Simulation summary

Q: What does r²SCAN give for Ba2Sc2(B2O5)(BO3)2 [No. 14]?
A: The calculated band gap is 4.64 eV.

Task: estimate the r2SCAN+rVV10 result for the (210) surface of Ca3SbO [Pm-3m].
Answer: work function 3.05 eV

Task: estimate the r2SCAN with the RPA's correction result for TiNbAl2 [No. 139].
Answer: mean energy of a set of vacancies with the RPA's correction 1.98 eV

Task: estimate the r²SCAN result for the (10-1) facet of Ba2BiV2O7(PO4) [No. 14].
Answer: ionization potential 5.67 eV

Q: What does HSE give for LiZnBe2AlS5 [No. 36]?
A: The calculated band gap is 4.22 eV.

Task: estimate the r2SCAN+U result for La2Mo2O9 [No. 36].
Answer: shear modulus 35 GPa and Young's modulus 87 GPa

Q: What does r²SCAN give for Co4AlSi3 [No. 146]?
A: The shear modulus is 130 GPa and the Young's modulus is 324 GPa.

Task: estimate the r2SCAN+U result for Bi23Cu8CmO48 [No. 5].
Answer: energy of formation -1.23 eV per atom

Q: What does r²SCAN give for Hf7SnO [No. 156]?
A: The energy of formation is -0.71 eV per atom.

Task: estimate the r2SCAN+rVV10 result for NaCuReCl6 [No. 4].
Answer: calculated band gap 1.28 eV

Task: estimate the r²SCAN result for LaMgIn [No. 189].
Answer: shear modulus 34 GPa and Young's modulus 84 GPa

Task: estimate the HSE result for Li12HgCd5S12 [Cmm2].
Answer: calculated band gap 2.79 eV

Task: estimate the r²SCAN result for Ni9Al6Si10 [R3m].
Answer: energy of formation -0.50 eV per atom

Task: estimate the r2SCANh result for Zn16PdSn15O48 [R3].
Answer: calculated band gap 3.09 eV

Q: What does r²SCAN give for the (113) facet of Li2HfZrCo2Si2 [No. 115] (spin polarisation off)?
A: The surface energy is 1.92 J/m².

Task: estimate the r2SCAN+rVV10 result for Mg2CdTe3 [No. 36].
Answer: calculated band gap 2.47 eV

Task: estimate the r2SCAN+rVV10 result for the (103) facet of Cu2GaBTe4 [No. 121].
Answer: surface energy 0.58 J/m²

Task: estimate the r²SCAN result for Re5Fe2Al3Sb2 [I4mm].
Answer: volume 16.4 Å³ per atom

Q: What does r²SCAN give for the (101) facet of Cs2Ba4CuZn4Ge4Si25 [No. 82]?
A: The surface energy is 0.82 J/m².

Q: What does r2SCAN+rVV10 give for a neutral missing oxygen atom in Bi2O2(C4O4) [No. 12] (O-rich)?
A: The defect formation energy is 3.89 eV.

Q: What does r2SCAN+U give for Ni7Rh2O10 [No. 2]?
A: The density is 6.93 g/cm³ and the energy above competing phases is 59 meV/atom.

Task: estimate the HSE result for GdSc22CrTe12Se24 [No. 25].
Answer: calculated band gap 1.30 eV

Experimentally, Ni2B (I4/mcm) has a density of 7.9 g/cm³ (CuAl2 type).
Q: What does r²SCAN give for Ni2B [I4/mcm]?
A: The density is 8.32 g/cm³, the energy above competing phases is -20 meV/atom, the cohesive energy is 5.45 eV/atom and the states at Fermi level is 0.57 per eV per atom.

Q: What does r²SCAN give for Ga5Al3GeO14 [P1]?
A: The volume is 9.3 Å³ per atom.

Q: What does GGA-PBEsol give for HgHfO3 [No. 62]?
A: The volume is 12.7 Å³ per atom.

Q: What does PBE0 give for CeZr6Sn16TcO48 [C2/m]?
A: The calculated band gap is 3.73 eV.

Q: What does r2SCAN+rVV10 give for Os3Ge3As4 [No. 166] (spin polarisation off)?
A: The volume is 16.6 Å³ per atom.

Task: estimate the r²SCAN result for YAl7N8 [No. 8].
Answer: volume 11.3 Å³ per atom

Q: What does r2SCAN+rVV10 give for Y2MgTe4 [Fd-3m]?
A: The energy of formation is -1.49 eV per atom.

Q: What does r²SCAN give for Nb2Mo2O11 [No. 14]?
A: The shear modulus is 55 GPa and the Young's modulus is 144 GPa.

Task: estimate the r²SCAN result for Mg3W4(OH)S8Cl5 [No. 143].
Answer: energy of formation -1.44 eV per atom

Q: What does r2SCAN+rVV10 give for the (310) facet of tetragonal rutile SnO2?
A: The surface energy is 1.88 J/m².